Calculated properties

aqueous [NbO(HSO4)(SO4)(H2O)3], pentagonal bipyramidal, singlet, ligand bound by 3 sulfuryl O, protonated at sulfuryl O; ligand, in any protonation state: sulfate | ωB97M-V/SMD//B3LYP-D4 with no outer waters | q_IAO(Nb) 1.81 e | IAO fragment charge of the SO₄ ligand -1.17 e | intrinsic atomic orbital charge on the hydrogen sulfate ligand -0.8 e | partial charge of the oxo oxygen in the intrinsic atomic orbital basis -0.53 e | mean IAO partial charge on the H₂O ligands 0.23 e | highest IAO charge on any H atom 0.460 e